First-principles data

tetragonal MoNb4N3 (space group I4mm, No. 107)
functional: r2SCAN
bulk modulus: 288 GPa

orthorhombic InCuBi2O6 (space group Pbca, No. 61)
functional: r2SCAN+rVV10
formation energy: -1.31 eV/atom

FeRhAl2 (space group P4/mmm), (110) surface
functional: PBEsol
surface energy: 2.36 J/m2

triclinic GaScSiO5 (space group P-1, No. 2)
functional: r2SCAN
volume: 10.9 Å³/atom

tetragonal AlZn3As3 (space group P-4m2, No. 115)
functional: r2SCAN+rVV10
magnetic moment: 0.00 μB/atom

trigonal FeScAsTe (space group P3m1, No. 156)
functional: r2SCAN
volume: 23.2 Å³/atom

YWB4 (space group Cmmm)
functional: r2SCAN
density: 8.24 g/cm³
energy above competing phases: 7 meV/atom
cohesive energy: 6.77 eV/atom
states at Fermi level: 0.05 per eV per atom

Ca5Nb3O12 (space group P-1)
functional: r2SCAN
shear modulus: 80 GPa
Young's modulus: 204 GPa

orthorhombic Ga2Fe2Te5 (space group Pmmn, No. 59)
functional: r2SCAN+rVV10
formation energy: -0.14 eV/atom

Be2GeON2 (space group P63mc)
functional: r2SCAN
calculated band gap: 4.85 eV

rhombohedral AlCoMgGeO6 (space group R-3, No. 148)
functional: r2SCAN
shear modulus: 137 GPa
Young's modulus: 345 GPa

orthorhombic GaCoY (space group Pnma, No. 62)
functional: r2SCAN
volume: 18.2 Å³/atom